We ran r2SCAN on a Zn atom (bonded to 4 O; 3.41 Å from the defect) at interstitial H (charge +1; as a hydroxyl; nearest metals Ga at 2.3 Å, Zn at 2.4 Å, Zn at 2.6 Å, In at 2.8 Å and In at 2.8 Å) in amorphous InGaZnO₄ (remark: such values missed their lab check; a learned potential made the glass; includes a lasting rearrangement of the glass) and found that its ⁶⁷Zn quadrupole coupling C_Q (eQV_zz/h) is -14.3 MHz and its η_Q is 0.33.